Simulation summary

individual Ag adatom at the Au(111) B-step with triangular microfacets by transition-state theory on RPBE with r2SCAN+rVV10's prefactor (remark: the same calculation in r2SCAN+rVV10 missed its lab check on barriers) → jump rate per path parallel to the step at its foot, 25 °C 1.2e+09 s⁻¹, jump rate per path parallel to the step at its foot, 100 °C 5.3e+09 s⁻¹, jump rate per path parallel to the step at its foot, 250 °C 2.7e+10 s⁻¹, jump rate per path parallel to the step at its foot, 400 °C 6.7e+10 s⁻¹
single Cu adatom at an A step (with a square microfacet) of Zr(0001) by transition-state theory on r2SCAN+rVV10 with PBEsol's prefactor (remark: this method missed its lab check on barriers; the slab's magnetism may be an artefact) → jump rate per path parallel to the step at its foot, 25 °C 580000 s⁻¹, jump rate per path parallel to the step at its foot, 100 °C 1.3e+07 s⁻¹, jump rate per path parallel to the step at its foot, 250 °C 4.5e+08 s⁻¹, jump rate per path parallel to the step at its foot, 400 °C 3.2e+09 s⁻¹